crystal; system; theory; remark; VBM position with the wurtzite VBM as zero, anion-aligned [eV]; CBM offset from the wurtzite phase with alignment at the anions [eV]
lithium and indium co-doped ZnO, hexagonal BN-like polymorph with planarity enforced, 16.7% and 16.7% of cation sites respectively; stress-free, Zn32Li8In8O48 SQS supercell, one configuration; HSE06 on r²SCAN+rVV10 geometries; not checked against measurements; 0.26; 0.11
rock salt-type GaN:Li,Ta (12.5% Li, 12.5% Ta, relative to all cations); stress-free, Ga36Li6Ta6N48 SQS supercell, one configuration; HSE06 on r²SCAN+rVV10 geometries; not checked against measurements; -0.95; 0.39